First-principles data

r2SCAN+U predicts that cubic Ca3FeAlSi3O12 in Ia-3 has a ⟨V_Bader⟩(Ca) of 10.9 Å^3, a ⟨V_Bader⟩(Fe) of 7.4 Å^3, a ⟨V_Bader⟩(Al) of 3.3 Å^3, a ⟨V_Bader⟩(Si) of 2.9 Å^3 and a ⟨V_Bader⟩(O) of 13.5 Å^3.

DFT-r2SCAN gives Mg3Zn9Ga2 in Immm an interband imaginary permittivity ε″ at 3 eV of 11 and an interband imaginary permittivity ε″ at 5 eV of 2.0.

r2SCAN+U+rVV10 predicts that monoclinic Rb2CrSnCl6 in C2/m has a conduction-band density-of-states effective mass of 8.0 mₑ, a CB effective density of states at 300 K of 5.7e+20 cm^-3, a ΔE to next CB (same spin) of 1.23 eV, an effective mass of a hole (m*_h) of 1.8 mₑ, a density of states effective mass of holes of 1.7 mₑ and a N_V (300 K) of 5.7e+19 cm^-3.

DFT-r2SCAN gives tetragonal V3RuIr2 in P4/mmm a nearest-neighbour bond length d(V–Ru) of 2.60 Å and a nearest-neighbour bond length d(V–Ir) of 2.64 Å.

r2SCAN+U gives Mn7Ti(PO4)12 in P1 a net spin moment of 0.0 μB per atom.

DFT-r2SCAN predicts that Y2Au3Zn2 in Cmcm has a CIE L* of 83, a CIELAB red-green coordinate a* of 4, a b* value of 9 and a C* of 9.

DFT-r2SCAN predicts that Ti8C3N2 in C2/m has a CIE L* of 76, a CIELAB red-green coordinate a* of 1, a b* value of 8 and a C* of 8.

r2SCAN+U predicts that monoclinic NiTi(PO4)2 in P2_1/m has a convex hull distance ΔE_hull of 32 meV per atom and a density of 3.59 g cm⁻³.